DFT results

r²SCAN+D3(BJ)-ATM predicts that W substituting for Mo in VTaMo2O10 (space group P4mm) (1 in 4) (remark: doubtful: the cells may differ in a second way, such as a distortion that only some of them made, so their differences needn't come from the stated change) has a density of states within about 0.4 eV of the Fermi level of 0.208 states/eV per atom, a spin polarisation near the Fermi level of 16.39 %, a net spin moment of the cell of 2.922 μB and a largest spin moment on one atom of 0.796 μB.

GAM predicts that tetragonal PtPd5Ag4 (space group P4/mmm) has a density of states within about 0.4 eV of the Fermi level of 0.792 states/eV per atom.

LDA predicts that Ga incorporated on the Sn sublattice (GaSn) in hexagonal Hf6MnSn2 (space group P-62m) (substituted fraction x = 1/6) has a density of states within about 0.4 eV of the Fermi level of 0.903 states/eV per atom.

r²SCAN predicts that Se incorporated on the Te sublattice (SeTe) in tetragonal Sc2Pd8Te (space group P4/mmm) (substituted fraction x = 1/4) has a density of states within about 0.4 eV of the Fermi level of 0.303 states/eV per atom.